DFT results

## pristine copper (111) substrate, surface Cu atom (bonded to 9 Cu, and to O of the adsorbate; 0.1 Å above the adsorbate-free surface's top heavy atom) beside intact adsorbed SiMe3(OH), surface coverage 1.14 nm⁻²
RPBE ΔSCF on r²SCAN+rVV10 geometries results
remark: its lab check passed, but had no case like this
Cu 2p3/2 BE (vs. EF, one-point calibration to experiment): 932.42 eV
binding energy offset of the copper 2p3/2 photoemission peak from the substrate's own peak: -0.39 eV

## clean Cu₂O(111), surface Cu atom (bonded to O, and to 2 C of the adsorbate; 0.4 Å below the adsorbate-free surface's top heavy atom) beside intact adsorbed Ru(EtCp)2, surface coverage 0.81 nm⁻²
r²SCAN ΔSCF on r²SCAN+rVV10 geometries results
remark: its lab check passed, but had no case like this; another termination may be more stable; the surface is metastable, as it has a lower form; its calibration, in a metal, may not carry over; less sure for a transition metal in a compound
BE(Cu 2p3/2) relative to E_vac of the surface prior to adsorption (single-line experimental calibration): 937.91 eV